First-principles data

TiMnPd6 in P4/mmm, neutral Pd-site vacancy (next to 8 Pd and 4 Ti), 32-atom supercell, referenced to the pure elements
functional: GAM
remark: doubtful: it includes the strain energy of another functional's geometry
defect formation energy: 1.93 eV

ordered Sn0.8Ge0.2S0.9Se0.1 in P1, neutral Sn antisite on the S site (site 5 of 9), 40-atom supercell, referenced to the pure elements
functional: MS-B86bl
remark: doubtful: it includes the strain energy of another functional's geometry
defect formation energy: 1.81 eV

CaGa2As2O7 in R32, neutral O vacancy (2-fold site), 36-atom cell, from the pure elements
functional: DFT-PBEsol
defect formation energy: 3.11 eV

Pd9Cu2Zn in P4/mmm, neutral Pd-site vacancy (site 1 of 4), 48-atom supercell, referenced to the pure elements
functional: r2SCAN+rVV10
defect formation energy: 1.23 eV

ScTaRuIr in F-43m, neutral Sc vacancy, 32-atom cell, from the pure elements
functional: DFT (r2SCAN)
defect formation energy: 2.13 eV

TiIr4Zn2Ga in P4/mmm, neutral Ti-on-Ir antisite, 32-atom cell, from the pure elements
functional: MACE-MPA-0 (machine-learned potential)
defect formation energy: 0.34 eV

ScIn2S4 in Imma, neutral Sc interstitial, 28-atom cell, from the pure elements
functional: optB88-vdW
remark: doubtful: it includes the strain energy of another functional's geometry
defect formation energy: -2.97 eV

filled skutterudite LaPt4Ge12, neutral Pt self-interstitial, 34-atom supercell, referenced to the pure elements
functional: r2SCAN+SOC
remark: doubtful: it includes the strain energy of another functional's geometry
defect formation energy: 0.19 eV

AgGeTaO5 in C2/c, neutral Ag vacancy, 32-atom cell, from the pure elements
functional: DFT-PBEsol
defect formation energy: 0.28 eV

Ta2NbV2N5 in P3m1, neutral Nb antisite on the Ta site (site 2 of 2), 40-atom supercell, referenced to the pure elements
functional: r2SCAN+D3(BJ)-ATM
defect formation energy: 0.05 eV

NiCu3 in I4/mmm, neutral Cu antisite on the Ni site, Cu-rich environment, 32 atoms per supercell
functional: DFT-PBEsol
defect formation energy: -0.04 eV

ordered Mg0.5Zn0.5Ga2O4 in C2/m, neutral Ga-site vacancy (6-fold site), 28-atom supercell, referenced to the pure elements
functional: DFT (r2SCAN)
defect formation energy: 9.39 eV